Y2TaN3O [Immm] | hybrid DFT (HSE06) | maximum first-shell Y–neighbour separation r_max: 2.181 Å
Mg3Zr2TaZn3Sn3 [P-1], P-1 atomic arrangement with 67% mixed pairs | DFT (r2SCAN) | average DOS within approximately ±0.4 eV of the Fermi level: 0.417 states/eV per atom
ordered Mg0.4Hg0.6Te [I-4m2] | TASK | theoretical smallest valence-to-conduction band gap at the same k-point: 1.124 eV
Sr2Cu3O5 [Cmmm], -1% biaxial strain in the (010) plane | hybrid DFT (HSE06) | average DOS within approximately ±0.2 eV of the Fermi level: 0.211 states/eV per atom | E_strain: 0.296 meV per atom | mean in-plane stress σ∥ (positive = tensile): -0.286 GPa
CuFeCl3Br [P1] | PET-OMat-S (machine-learned potential) | average volume per atom: 29.1 Å^3/atom
Mg2PN3 [Cmc21] | HSE06+BSE | Eb^exc of the direct-exciton ground state: 0.594 eV | reflectance at 589 nm: 12.70 % | 589 nm refractive index: 2.107
RhCo2Pt2Al5 [P4/mmm] | TM | average DOS within approximately ±0.2 eV of the Fermi level: 0.376 states/eV per atom | spin polarization near the Fermi level: 30.36 % | largest on-site spin moment: 0.504 Bohr magnetons
MnP-type MoAs [Pnma], biaxially strained by -2% in the (001) plane | CHGNet 0.3.0 (machine-learned potential) | E_strain: 4.373 meV per atom | mean in-plane stress σ∥ (positive = tensile): -2.310 GPa
LuFeNSe [P4/mmm] | rSCAN (remark: not the ground state) | largest on-site spin moment: 3.267 Bohr magnetons
Cu2HgGeSe2Te2 [Amm2], +1.2% axial strain in the [100] direction | DFT (PBEsol) | average volume per atom: 25.5 Å^3/atom
Ir4Au5Ni [P4/mmm] | BEEF-vdW (remark: doubtful: it includes the strain energy of another functional's geometry) | formation energy per atom: 0.46 eV/atom
Cd2SnO3 [P-3m1] | DFT (PBEsol) | average volume per atom: 14.0 Å^3/atom
Co4AgNi [P-6m2] | hybrid DFT (HSE06) | formation energy per atom: -0.01 eV/atom
TlF [P6_3/mmc] | rev-vdW-DF2 | energy relative to the Pbcm phase: 83.19 meV per atom
Sc2GeO5 [C2/c], [010] axis strained by +2%, remaining dimensions unchanged | SG4 | E_strain: 3.411 meV per atom | σ (uniaxial, tension positive): 4.662 GPa
YLu2Sc3Pd6 [Immm], +0.5% axial strain in the [001] direction | hybrid DFT (HSE06) | average volume per atom: 19.4 Å^3/atom
U2Ru3Al [P6_3/mmc] | DFT (r2SCAN) | average volume per atom: 16.7 Å^3/atom
Cd3Hg2ZnTe6 [Cm] | Stillinger-Weber (force field) | Hill-averaged shear modulus GH: 18.11 GPa | polycrystalline Young's modulus (Hill): 47.82 GPa | ν_VRH: 0.320 | polycrystalline P-wave velocity: 3.218 km/s | polycrystalline transverse sound velocity: 1.656 km/s | elastic Debye temperature θD: 172.3 K
Sr2AuZn [P2_1/m], biaxially strained by -1.5% in the (001) plane | BEEF-vdW | average DOS within approximately ±0.2 eV of the Fermi level: 0.679 states/eV per atom
Gd3HfO [P-4m2] | DFT (PBEsol) | polycrystalline transverse sound velocity: 2.075 km/s | elastic Debye temperature θD: 245.9 K
Mn2Al [I4/mmm] | hybrid DFT (HSE06) | elastic Debye temperature θD: 675.8 K
PbCuPt2O6 [Cmmm], fixed PbPdPt2O6 cell | DFT (PBEsol) (remark: doubtful: the average over energy may be far from the value at the Fermi level itself, and can even change the other way) | average DOS within approximately ±0.2 eV of the Fermi level: 0.520 states/eV per atom
Cs4Tl4Te4SeS [P-1], biaxially strained by -2.25% in the (001) plane | PET-OMat-S+D3(BJ) (machine-learned potential) | average volume per atom: 41.7 Å^3/atom
LiTaPtZn [F-43m] | HSE12s | theoretical E_gap: 1.39 eV